formula  symmetry  case  method  remark  result
U2Pd2In  P4/mbm  (100) surface, 3.7 Å film  DFT-r2SCAN  -  net magnetic moment 1.22 μB/atom
chalcopyrite CuBS₂  -  point defect In_Cu, 1 of 10 replaced  DFT-r2SCAN  -  lattice constant a 5.092 Å; lattice constant c 8.985 Å; mean distance from the doped site to its 4 nearest neighbours 2.677 Å; change in volume per atom 3.573 %
Ta₂GaC MAX phase  -  point defect Ge_Ga, 1 of 8 replaced  r2SCAN+SOC  -  density of states within about 0.4 eV of the Fermi level 0.358 states/eV per atom
InGaAsSb  P4mm  -  r2SCAN+SOC  -  density of states within about 0.2 eV of the Fermi level 0.341 states/eV per atom; mean Fermi velocity 8.367 10⁵ m/s
CdIn₂O₄  I4₁/amd  point defect Tl_Cd, 1 of 4 replaced  OFR2  doubtful  net spin moment of the cell 0.109 μB; largest spin moment on one atom 0.027 μB
V₂MoGe₂  P4/mbm  -  DFT-PBEsol  -  volume 14.1 Å³/atom
(010)-oriented YHOS surface  P2₁/m  3.9 Å thick  DFT (LDA)  -  ionization energy 5.21 eV
(110)-oriented Rb₂TeO₂F₄ surface  C2/m  5.2 Å thick  DFT-r2SCAN  -  calculated band gap 4.07 eV